[RPBE//r2SCAN+rVV10] bare bixbyite Y2O3(111), ligand transfer O* + SOCl2 → O-SOCl* + Cl*, which hands Cl to a top Y atom (originally bonded to 5 O), 1.94 nm² cell (remark: not checked against measurements; the ligand ends on another atom): lowest reaction energy found among the sites, separated reactants to product = -2.67 eV
[rev-vdW-DF2] COOH* fragmentation step giving CO* + OH* on an Rh(111) slab (remark: not checked against measurements): surface reaction energy ΔE, each adsorbate in its own cell = -0.53 eV
[LC-ωPBE-D3(BJ)/SMD//B3LYP-D4] Si-Si scission by H2O(l) (Si model cluster: SiH(SiH3)2-SiH3), +3 explicit H2O, pure H2O, direct, no adduct (remark: this method missed its lab check; the change with temperature is unreliable): decadic logarithm of the Eyring–Polanyi rate per bond in s⁻¹ at 80 °C in neat water = -11.0, decadic logarithm of the Eyring–Polanyi rate per bond in s⁻¹ at 160 °C in neat water = -7.9
[r2SCAN+rVV10] adsorbate-free α-Al2O3(0001), band of the umbrella of CH3 bonded to N (2 modes per cell) at the reacting site after the step SiMe3(NMe2) → SiMe3* + NMe2*, 1.4 nm² surface cell (remark: the product may have lower forms): band composition (share of the assigned motion) = 80 %
[HSE06 on r2SCAN geometries] added Ca atom in a-SiO2, charge q = +1, EF − E_VBM = Eg/2, mean of the per-cell minimum-energy sites (remark: not checked against measurements; a learned potential made the glass): solution energy (atomic Ca reference) = -2.72 eV
[scalar-relativistic CCSD(T)] an isolated pair of neutral Fe and W atoms, lowest electronic state found, classical scattering by the repulsive part of the potential, by centre-of-mass energy (remark: not checked against measurements; a point of its curve is missing; less sure, as one determinant describes the pair poorly): cross section for momentum transfer at an energy of 100 eV = 3.83 Å², cross section for momentum transfer at an energy of 300 eV = 2.57 Å², cross section for momentum transfer at an energy of 1000 eV = 1.53 Å², cross section for momentum transfer at an energy of 3000 eV = 0.853 Å²
[scalar-relativistic CCSD(T)] single gas-phase pair of neutral S and Ru atoms, lowest state found, E(AB) − E(A) − E(B) (remark: not checked against measurements): E_int at R = 1.4 Å = 11.29 eV, E_int at R = 1.5 Å = 5.071 eV, E_int at R = 1.6 Å = 1.229 eV, E_int at R = 1.8 Å = -2.538 eV, E_int at R = 2 Å = -3.842 eV
[HSE06 on r2SCAN geometries] non-crystalline In-Ga oxide of metal composition In:Ga = 1:2, Ga atom (neighbours O at 1.81, 1.84, 1.86 and 1.91 Å; nearest metal Ga at 2.71 Å; 3.41 Å from the defect) at an O vacancy (charge +2; the missing O was bonded to 1 In and 2 Ga; nearest metals Ga at 2.1 Å, In at 2.1 Å, Ga at 2.2 Å, Ga at 2.6 Å and Ga at 3.4 Å) (remark: such values missed their lab check; a learned potential made the glass; includes a lasting rearrangement of the glass): quadrupole interaction constant C_Q of the ⁷¹Ga nucleus = 30.3 MHz, EFG asymmetry parameter η = 0.29
[optB86b-vdW on r2SCAN geometries] MoSi2 in I4/mmm, Ge in solid solution, chemical potentials bounded by the elemental phases or spontaneous vacancy formation, competing compounds not considered (remark: the same calculation in r2SCAN missed its lab check; may not be converged with the cell's size; this route is in doubt): equilibrium activation energy Q for diffusion via Si vacancies in the Mo-rich limit, measured from its lowest-energy site = 2.04 eV, Q (V_Si mechanism, equilibrium, Si-rich, from the most stable site) = 2.73 eV
[PBEsol on r2SCAN geometries] an extra Sb atom in fluorosilicate glass (SiOF) with 7% F, charge -1, Fermi level at mid-gap, mean over cells' lowest sites (remark: not checked against measurements; the glass is a bond-switching model): E_sol (ref. bulk Sb) = 4.99 eV, solution energy (atomic Sb reference) = 1.89 eV
[r2SCAN meta-GGA] Cu in Fm-3m, Be on Cu's site at the coherent twin boundary on (111) (remark: this method missed its lab check): Δγ per 1% of sites (dilute random solution estimate) = -1.5 mJ/m²
[LAK on r2SCAN geometries] amorphous oxide with a metal composition of In:Ga:Zn = 5:1:6, Zn atom (neighbours O at 1.92, 1.97 and 1.98 Å; nearest metal Zn at 2.87 Å; 1.93 Å from the defect) at an O vacancy (charge +1; the missing O was bonded to 1 In and 2 Zn; nearest metals Zn at 1.9 Å, Zn at 1.9 Å, In at 2.3 Å, Zn at 2.8 Å and Zn at 3.1 Å) (remark: a learned potential made the glass; it may ionize in a larger cell; this form is never the stable one in HSE06): Ns↑ − Ns↓ in the atom's PAW sphere = 0.036 electrons, l = 1 projected spin population in the atom's PAW augmentation sphere = 0.038 electrons, net spin of d character in the atom's projector augmented-wave sphere = 0.009 electrons